Computed values

Task: estimate the RPBE on rescaled rev-vdW-DF2 geometries result for Ti substituting for one Ni atom at a depth of 1.4 Å in Al-terminated NiAl(100) (remark: the same calculation in rev-vdW-DF2 missed its lab check on pure metals; the clean slab may be magnetic; metastable, as a structure with a displaced host atom lies lower).
Answer: substitution energy (Ti taken from solid Ti, Ni returned to ferromagnetic solid Ni) 1.16 eV

Q: What does HSE06 on r2SCAN geometries give for a Zn atom (bonded to 3 O and 1 H; to 4 O without the defect; 1.89 Å from the defect) at an O vacancy holding one H (charge -1; as H on metal; the missing O was bonded to 2 Ga and 1 Zn; nearest metals Zn at 1.8 Å, Ga at 1.9 Å, Ga at 2.1 Å, Zn at 2.7 Å and Ga at 3.4 Å) in amorphous oxide of Ga and Zn in the atomic ratio 1:2 (remark: such values missed their lab check; a learned potential made the glass; metals trap two of the electrons, and in HSE06 such forms are almost never as stable as charge +1)?
A: The quadrupole coupling C_Q of ⁶⁷Zn is 39.7 MHz.

Q: What does r2SCAN give for a Mg atom occupying a Zr lattice site adjacent to a Cl atom occupying an O lattice site in monoclinic ZrO2 (charge state -1, at the O site coordinated by 3 Zr at 2.05–2.16 Å) (remark: such values missed their lab check, which had only other elements)?
A: The initial-state Zr 3d binding-energy shift from the perfect crystal (one atom 3.2 Å from the defect's centre, the lower in value of 2 sorts there) is -0.31 eV, the initial-state Zr 3d binding-energy shift from the perfect crystal (one atom 3.2 Å from the defect's centre, the higher in value of 2 sorts there) is -0.12 eV, the initial-state Zr 3d binding-energy shift from the perfect crystal (one atom 3.5 Å from the defect's centre) is -0.06 eV, the initial-state Zr 3d binding-energy shift from the perfect crystal (one atom 4.0 Å from the defect's centre) is -0.37 eV and the initial-state Zr 3d binding-energy shift from the perfect crystal (one atom 4.2 Å from the defect's centre) is -0.28 eV.

Task: estimate the transition-state theory on HSE06-D3(BJ)//r2SCAN+rVV10 with a ωB97M-V cluster correction result for the reaction O-AlMe2* + MeOH → O-AlMe(OMe)* + CH4 (co-reactant's ligand exchange; following O-H* + AlMe3 → O-AlMe2* + CH4; the grafted Al is bonded to one O and one OH of the surface) on α-cristobalite SiO2(101) with 4.9 single silanols per nm² (1.63 nm² cell) (remark: r2SCAN+rVV10 missed its lab check on barriers).
Answer: log10 of the rate constant of crossing the barrier in s⁻¹ (from the adsorbed state, 100 °C) 0.6, log10 of the rate constant of crossing the barrier in s⁻¹ (from the adsorbed state, 200 °C) 3.0, log10 of the rate constant of crossing the barrier in s⁻¹ (from the adsorbed state, 300 °C) 4.6 and log10 of the rate constant of crossing the barrier in s⁻¹ (from the adsorbed state, 400 °C) 5.7

Q: What does r2SCAN give for defect complex of N_O and H near the interface of amorphous HfO2 on amorphous In3GaZn2O8 (d_int = 0.5 Å (in a-In3GaZn2O8, from interface #1)) (remark: one site in one model; the passivant doesn't stay bonded at the defect; this method missed its lab check)?
A: The O-H bond length (charge state +6) is 0.968 Å, the harmonic O-H stretch wavenumber (charge state +6) is 3714 cm-1, the anharmonic O-H stretch wavenumber (charge state +6) is 3536 cm-1, the harmonic O-D stretch wavenumber (charge state +6) is 2704 cm-1 and the anharmonic O-D stretch wavenumber (charge state +6) is 2609 cm-1.

Task: estimate the transition-state theory on r2SCAN+rVV10 result for the reaction Si-O + H2S → Si-SH + H-O of one molecule with one Si-O bond in amorphous Si36O75H6 cell representing SiO2 with one OH per six silicon atoms (breaking one 1.61 Å bond, chosen for its low saddle-point energy, between an attacked Si with 4 O ligands and a leaving O linking 2 Si at an angle of 140°) (remark: not checked against measurements; the glass is a bond-switching model; may be several orders of magnitude too high; the highest of 2 saddles; rough, as the saddle's unstable mode wasn't resolved; no tunnelling or back reaction).
Answer: log10 of the rate constant in s⁻¹ (once the molecule is beside the bond, 25 °C) -16.6 and log10 of the rate per bond in s⁻¹ (in equilibrium with the gas at 1 bar, 25 °C) -16.7

Task: estimate the TASK on r2SCAN geometries result for heavily magnesium-doped GaSb (F-43m, 1.1×10²¹ dopant atoms/cm³ on 6.25% of the gallium sites) (periodic dopant array, charge state q = 0, cell fixed to the undoped r2SCAN+rVV10 lattice, no SOC) (remark: not checked against measurements).
Answer: shift of the valence band edge on doping (aligned at the host's cores) 0.091 eV, spectral weight kept by the valence band edge 97 %, share of the valence band edge on Mg 0.5 %, shift of the conduction band edge on doping (aligned at the host's cores) 0.185 eV, spectral weight kept by the conduction band edge 86 % and share of the conduction band edge on Mg 0.2 %

Task: estimate the r2SCAN+rVV10//rev-vdW-DF2 result for the AlI3* + CuCl* → AlClI3* + Cu* reaction on η2-phase CuAl(001) (Al/Cu-terminated, b < c < a) (remark: this method puts whole depositions too far uphill).
Answer: reaction energy (each species adsorbed separately) 0.49 eV